{"formula": "Si vacancy with 4 added H atoms near the Si4O5N2/Si(001) interface", "case": "distance from interface 1 into the Si: 1.0 Å", "xc": "r²SCAN", "remark": "one site in one model; its rebonding leaves an atom further out short of a bond; not checked against measurements", "binding energy (positive if bound) relative to 4 free H atoms (charge +2 before and after) [eV]": 10.96}